Computed values

r2SCAN on HSE06 geometries run on zinc blende gallium arsenide in F-43m, #216, silicon–vacancy defect pair (Si_Ga–Va_Ga), charge state -1, total spin 1/2, approximate point group C1 finished: combined contribution of all arsenic atoms to the net spin magnetisation = 0.86 electrons, combined contribution of all gallium atoms to the net spin magnetisation = 0.14 electrons, combined contribution of all silicon atoms to the net spin magnetisation = 0.00 electrons